Li3Ba3SbBi2 (space group P-62m); BEEF-vdW; energy of formation -0.82 eV per atom
tantalum gallium nitride (Ta₄Ga₂N) (space group Pbam); r²SCAN+SOC (remark: doubtful: it includes the strain energy of another functional's geometry); energy of formation -0.55 eV per atom